| formula | case | theory | remark | result |
|---|---|---|---|---|
| a 4-atom Ti cluster on bare CoSi2(111), ending in a Si-Co-Si trilayer | lowest flat-lying form | r2SCAN+rVV10 | the flat form isn't level | shortest Ti-Ti bond length in the cluster 2.54 Å; shortest interatomic distance to Co in the surface 2.32 Å; Q_Bader of the cluster 3.80 e; cluster-projected net spin moment, Hirshfeld scheme 1.0 μB; cluster adhesion energy referenced to the unrelaxed gas-phase cluster in its supported shape (positive means bound) 17.70 eV |
| a 6-atom Ti cluster on α-cristobalite SiO2(101) with 2.4 OSiMe3 and 2.4 OH per nm² | lowest heaped or upright form | r2SCAN+rVV10 | may include a change of the surface itself; an atom lies within the surface; the program warned about an electronic state; the heaped form may be barely stable, or a saddle | shortest Ti-Ti bond length in the cluster 2.34 Å; shortest interatomic distance to H in the surface 2.19 Å; cluster-projected net spin moment, Hirshfeld scheme 1.9 μB; cluster adhesion energy referenced to the unrelaxed gas-phase cluster in its supported shape (positive means bound) 1.99 eV |